SiSn [C2, No. 5], (1 0 0) facet, H-terminated 13.2 Å slab | HSE | CBM depth below vacuum 3.34 eV
SrPbSe2 [R-3m], (11-20) surface, 8.7 Å film | DFT-LDA | CBM depth below vacuum 2.61 eV
ZrTiTe3 [P21/m, No. 11], (0 1 0) facet, t_film = 7.6 Å | HSE (remark: doubtful: this k-mesh is coarse for a metal) | CBM depth below vacuum 4.49 eV
BaCuBiTe3 [P21/m], (010) surface, 4.4 Å film | GGA-PBEsol | CBM depth below vacuum 3.36 eV
Mg2CdZnSe4 [Cm, No. 8], (0 1 0) facet, t_film = 10.4 Å | r²SCAN | CBM depth below vacuum 3.61 eV
ferrous sulfate [Pmn21, No. 31], (1 0 0) facet, t_film = 11.9 Å | GAM (remark: not the ground state) | CBM depth below vacuum 4.88 eV
PbCdBr2I2 [C2/m, No. 12], nanosheet, 2-layer | rVV10 | CBM depth below vacuum 4.21 eV
Zr3S3Se2Te [Cm, No. 8], nanosheet, 2-layer | HSE06+D3 (remark: doubtful) | CBM depth below vacuum 4.96 eV
scandium(III) sulfide [C2/c, No. 15], (0 1 0) facet, t_film = 10.8 Å | HSE | CBM depth below vacuum 3.82 eV
In2GaP2Sb [I-4m2, No. 119], (1 0 0) facet, t_film = 6.3 Å | r²SCAN | CBM depth below vacuum 4.68 eV
Cs3F2Cl [P-3m1], (10-10) surface, 11.4 Å film | PBEsol+D3(BJ) | CBM depth below vacuum 0.76 eV
SrFeO2Cl [C2/m, No. 12], (1 0 0) facet, t_film = 9.5 Å | HSE (remark: not the ground state) | CBM depth below vacuum 4.42 eV
AgPbI3 [Cmc21], sheet, 1 layer | rev-vdW-DF2 | CBM depth below vacuum 3.98 eV
Ge2PtS2Te2 [C2/m], sheet, 2 layers | HSE06+D3 | CBM depth below vacuum 4.86 eV
KCrOsO6 [P312, No. 149], (11-20) facet, t_film = 7.6 Å | r²SCAN (remark: not the ground state) | CBM depth below vacuum 5.47 eV
Ga2STe2 [Imm2, No. 44], (1 0 0) facet, t_film = 8.2 Å | HSEsol+SOC | CBM depth below vacuum 3.76 eV